gaseous GeHF3 (name: trifluorogermane) was studied in ωB97M-V without VV10//ωB97X-D3(BJ) (remark: not checked against measurements), where its mean electronic polarisability at zero frequency equals 4.26 Å3.
Within DD-RSH-CAM, a Nb_Sn center in tetragonal rutile SnO2 (remark: less sure for a partly filled d or f shell; the host's gap may be too wide; this method missed its lab check) is found to have a (+/0) thermodynamic transition level above the valence band edge of 3.99 eV and a (+/0) thermodynamic transition level below the conduction band edge of 0.16 eV.
Within r²SCAN, the V_Pd–O complex in Pd2Si [No. 189] (energetically most favorable Pd site, O adjacent to 2 Si) (remark: rough, from a coarse k-mesh) is found to have a relaxation volume ΔV_rel of 5.7 Å3.
A Ge_Hf center in ordered Hf0.5Zr0.5O2 [No. 65] was studied in r2SCAN with HSE06 band edges (remark: such peaks were too low in GaN), where its photoluminescence peak energy for radiative recombination of a valence-band hole with the defect in charge state -2 equals 2.19 eV.
Within GGA-PBEsol, the band of the Si-N stretch of NH2 bonded to Si (mixed with the motion of the slab's own bonds; 7 modes per cell) on (101)-oriented alpha-cristobalite SiO2 with 4.9 surface NH2 sites per nm² (slab model with a cell area of 1.6 nm²) (remark: such values missed their lab check in r2SCAN+rVV10; one of several forms of this termination) is found to have an ω_harm (intensity-weighted mean) of 848 cm^-1.
A Zn atom (bonded to 5 O at 1.94 to 2.20 Å) in amorphous indium gallium zinc oxide with an atomic ratio of In:Ga:Zn = 1:3:6 (defect-free quenched configuration #2) was studied in r²SCAN (remark: such values missed their lab check; a learned potential made the glass; the sign means little, as η is near 1), where its ⁶⁷Zn quadrupole coupling constant (C_Q) equals -8.7 MHz and its asymmetry η_Q of the quadrupole coupling tensor equals 0.90.
Within PBEsol ΔSCF on r2SCAN+rVV10 geometries, a surface O atom (bonded to 3 Mo, and to Si of the adsorbate; 0.3 Å above the adsorbate-free surface's top heavy atom) beside reacted SiF4 (split into F3Si (on O) and F (on Mo)) on p(2×1)-O/Mo(110) (0.5 ML, threefold hollow) (at a coverage of 0.89/nm²) (remark: its lab check passed, but had no case like this; other products may be lower) is found to have a binding energy of the O 1s photoemission line (zero at the Fermi level, calibrated using one measured line) of 532.19 eV.
Within ωB97M-V/SMD//B3LYP-D4, the aqueous cleavage of the Si-N bond of SiH2(NH2)-NHSiH3 (a cluster model of hydrogen-rich nitride or polysilazane) by HF2⁻ (3 further explicit waters, etchant at 1 mol/L, associative path) (remark: this method missed its lab check; probably overstates the barrier, as another protonated group would leave first; ωB97M-V's Si-N barriers are far below those from measured etch rates) is found to have an electronic part (gas phase) of the Gibbs activation barrier at 25 °C of 80.4 kJ/mol, a continuum solvation component of the Gibbs free energy barrier at 25 °C of -38.9 kJ/mol, a contribution of the zero-point energy change to the free energy of activation at 25 °C of -3.3 kJ/mol, a thermal enthalpy contribution to ΔG‡ at 25 °C of -1.2 kJ/mol and an entropy correction (-TΔS) to the Gibbs activation energy at 25 °C of 4.7 kJ/mol.
Within r²SCAN, theta-phase CuAl2, (112)[1-10] symmetric tilt GB, Mg on Al site (solute swapped for an Al atom 2.4 Å from the plane of the boundary, one per 0.83 nm² of boundary area) (remark: not checked against measurements) is found to have an energy change on moving the solute from a substitutional site in bulk CuAl2 to the segregation site of -0.24 eV.
N at the asymmetric 104° grain boundary (2 -3 5)/(-1 0 -1) in MnP-type NiSi (lowest arrangement found, 3.16 solute atoms per nm²) was studied in GGA-PBEsol (remark: not checked against measurements; the solute changed the boundary's structure; a lower structure may exist; may depend on the cell's size), where its average segregation energy per impurity atom with respect to its preferred site in bulk NiSi (negative = favourable) equals -2.26 eV.
Within r²SCAN, an O atom (bonded to 1 In, 1 Ga and 1 Zn; to 2 In, 1 Ga and 1 Zn without the defect; 3.17 Å from the defect) at interstitial H (charge -1; as a hydroxyl; nearest metals Ga at 2.4 Å, Ga at 2.6 Å, Zn at 2.6 Å, In at 2.7 Å and In at 2.8 Å) in amorphous indium gallium zinc oxide with an atomic ratio of In:Ga:Zn = 5:1:3 (remark: such values missed their lab check; a learned potential made the glass; it may ionize in a larger cell; metals trap two of the electrons, and in HSE06 such forms are almost never as stable as charge +1; includes a lasting rearrangement of the glass) is found to have a ¹⁷O quadrupolar coupling constant C_Q of 5.52 MHz and an asymmetry η_Q of the quadrupole coupling tensor of 0.55.
Within r2SCAN+rVV10, a surface Si atom (bonded to 3 Si, and to N of the adsorbate; 0.4 Å below the adsorbate-free surface's top heavy atom) beside the adsorbed product of the step Hf(NEtMe)4 → Hf(NEtMe)3* + NEtMe* on bare Si(100), with buckled dimers (p(2×2)) (coverage 0.85 per nm²) (remark: the product may have lower forms) is found to have a Si-Si bond length (min) of 2.36 Å, a largest bonded Si–Si distance of 2.39 Å and a d(Si–N_ads) of 1.87 Å.
Within rev-vdW-DF2//r2SCAN+rVV10, the reaction Si3H8(g) → SiH(SiH3)2* + H* (dissociative adsorption; SiH(SiH3)2 goes to the Ge atom and H to the Si atom) at neighbouring atoms of two dimers in one row (bare Si and bare Ge) on clean Si(001)-2×1 (2.36 nm² cell) (remark: not checked against measurements; a state with two lone dangling bonds may have a lower, spin-polarized form) is found to have an E_rxn (product vs. separated reactants) of -1.71 eV.
Within CCSD(T)//ωB97X-D3(BJ), the gas-phase dissociative electron attachment e⁻ + Ag(allyl) → Ag⁻ + allyl (remark: not checked against measurements) is found to have a 0 K thermochemical threshold energy of 0.05 eV.
an excess Cu atom dissolved in porous OSG (SiCOH) at two methyl groups per three Si (averaged over the lowest-energy site in each cell) was studied in PBEsol on r2SCAN geometries (remark: not checked against measurements; the glass is a bond-switching model; inside a band), where its (2+/+) thermodynamic transition level above the valence band edge equals -0.59 eV.
The recoil ejection of Ge from the surface of bare Ge(100), with buckled dimers (p(2×2)) (kick along the outward normal to the Ge atom, which has 4 Ge-Ge bonds to the surface and lies 1.62 Å below the highest atom, 1.28 nm² cell at 0 K) was studied in PBEsol on r2SCAN geometries (remark: the same calculation in r2SCAN missed its lab check on differences between elements' cohesive energies), where its vertical dissociation energy for removing a neutral germanium atom at fixed geometry equals 6.66 eV.
Within DFT-LDA, anatase TiO2 with 4 Ta for Ti and 1 Ti vacancy in 12 formula units (lowest arrangement found, stress-free, space group P1, the ideal anatase cell's axes a ≤ b) (remark: the same calculation in r2SCAN+rVV10 missed its lab check) is found to have a soft phonon frequency for polarization along a of 61 cm^-1, a wavenumber of the soft transverse optical phonon polarised along b of 189 cm^-1, an ω_soft (E ∥ c) of 311 cm^-1, an a-axis soft-mode contribution normalized to the a-axis ionic dielectric constant of 0.21, a fractional soft-mode contribution to ε_ion along b of 0.23 and a fraction of the c-axis ionic permittivity due to the soft mode of 0.24.
A Sn_Al center in ordered Sc0.125Al0.875N [No. 8] (ordered compound, not a random alloy, Wyckoff site 2a, 4 × N at d_avg = 1.91 Å) was studied in r2SCAN with HSE06 band edges (remark: this method missed its lab check), where its most positive thermodynamically stable charge state equals 1 e.
SiHCl3* → SiHCl2* + Cl* on the Si-terminated Mo3Si(110) surface was studied in harmonic transition-state theory on rev-vdW-DF2 (remark: this method missed its lab check on barriers; DFT didn't follow the whole path), where its log10 of the forward rate constant in s⁻¹ at 200 °C equals 11.9, its log10 of the forward rate constant in s⁻¹ at 300 °C equals 12.0, its log10 of the forward rate constant in s⁻¹ at 400 °C equals 12.0, its log₁₀(k_−1/s⁻¹), reverse step, per site with θ = 1 for each reacting adsorbate, T = 300 °C equals 3.7 and its log10 of the reaction probability per incident gas molecule at 300 °C equals -0.3.
nitrogen substituting for oxygen together with added fluorine near the amorphous Al2O3/amorphous InGaZnO4 interface (0.2 Å deep in a-InGaZnO4, measured from interface 1) was studied in HISS (remark: one site in one model; includes a wider rearrangement of the stack; its depth differs with its charge; not checked against measurements), where its F binding energy at fixed charge state q = +4 (free-atom reference, positive = bound) equals 5.35 eV, its F binding energy at fixed charge state q = +3 (free-atom reference, positive = bound) equals 4.30 eV, its F binding energy with E_F at the valence band edge of a-InGaZnO4 (free-atom reference, positive = bound) equals 5.35 eV and its energy released on binding a free F atom, with the Fermi level at mid-gap of amorphous InGaZnO4 equals 5.35 eV.
Within r2SCAN+rVV10, polar orthorhombic (Pca21) HfO2 with Al on 3.12% of the cation sites and F on 1.56% of the anion sites (stress-free, one quasi-random Hf31AlO63F cell) (remark: not checked against measurements) is found to have an ε_∞ (mean) of 4.66.
A Ni_Ge center in ordered Ge0.25Si0.75 [No. 115] (chemically ordered alloy) was studied in r²SCAN, where its minimum Ni–Si interatomic distance in charge state -1 equals 2.22 Å and its distance of the Ni atom from the lattice site, charge -1 equals 0.03 Å.
Within r2SCAN with semicore states, an O atom (bonded to 1 In, 1 Ga and 1 Zn at 1.83 to 2.10 Å) in amorphous indium gallium zinc oxide with an atomic ratio of In:Ga:Zn = 4:1:1 (defect-free quenched configuration #3) (remark: such values missed their lab check; a learned potential made the glass) is found to have a ¹⁷O quadrupolar coupling constant C_Q of 4.78 MHz.
Within DD-PBE0, V_O in amorphous Ga-Zn-O (Ga:Zn = 1:2 at. ratio) (independent structural model 4 with 156 atoms) (remark: a learned potential made the glass; not checked against measurements) is found to have a (+2/0) charge transition level below the conduction band minimum, between the most stable site of each charge state of 0.55 eV.
Within RPBE//rev-vdW-DF2, CH_ad → C_ad + H_ad on Hf/N-terminated HfN(100) (remark: not checked against measurements; the program warned about an electronic state) is found to have a reaction energy relative to isolated adsorbed species, without coadsorbate interactions of 0.05 eV.
Within PBEsol ΔSCF on r2SCAN+rVV10 geometries, an O atom (in CO; bonded to C) of reacted W(CO)6 (split into C5O5W (on Co and Si) and CO (on Co)) on bare CoSi2(111), ending in a Si-Co-Si trilayer (coverage 0.91 per nm²) (remark: its lab check passed, but had no case like this; other products may be lower) is found to have a binding energy of the O 1s photoemission line (zero at the Fermi level, calibrated using one measured line) of 532.02 eV.
The reaction Si-O + NH3 → Si-NH2 + H-O of one molecule with one Si-O bond in a-SiO2 with OH:Si = 1:6 (Si36O75H6 cell) (attack on Si bonded to 4 O, cleaving one typical 1.61 Å bond to O that bridges 2 Si at 134°) was studied in PBE0-D3(BJ) on r2SCAN+rVV10 geometries (remark: not checked against measurements; the glass is a bond-switching model), where its insertion energy of the intact molecule from the gas phase to a site beside the bond in the empty glass equals -0.37 eV.
A Zn_Si center in 4H-SiC (4H polytype, charge +1, spin 3/2, on the hexagonal site of Si, about C3v symmetry, nucleus: C with 3 Si at 1.87 Å and 1 Zn at 2.08 Å, with the most spin, mean of 4 alike) was studied in PBEsol on HSE06 geometries, where its isotropic ¹³C hyperfine coupling constant equals 6.87 MHz, its ¹³C anisotropic hyperfine parameter b (A∥ = a + 2b) equals 7.65 MHz and its integrated spin magnetization in the atom's Voronoi volume equals 0.307 electrons.
gaseous TaHCl (name: chlorohydridotantalum) was studied in r2SCAN-D4//ωB97X-D3(BJ) (remark: the doublet is spin-contaminated, so the true gap may differ much; a ground state's spin is unsure), where its electronic energy of the S = 1/2 state relative to the S = 3/2 state equals 0.16 eV.
Within RPBE//rev-vdW-DF2, the decomposition of chemisorbed or physisorbed C2H4 to surface-bound CH2CH and H on Al/Sc-terminated Al3Sc(111) (remark: not checked against measurements) is found to have a reaction energy relative to isolated adsorbed species, without coadsorbate interactions of 0.33 eV.
The N_O–Ba_Hf center in m-HfO2 (net charge +2, oxygen site of coordination number 3, defect symmetry C1) was studied in r²SCAN, where its ⟨d(N–O)⟩ over 2 O neighbors of the defect N equals 1.363 Å and its net integrated spin magnetization equals 1 μB.
The v_Co–Ru_Co center in hcp Co (most stable configuration on the diffusion path) was studied in GGA-PBEsol (remark: a rival form or path lies close; the same calculation in RPBE missed its lab check), where its relaxation volume ΔV_rel equals -0.6 Å3.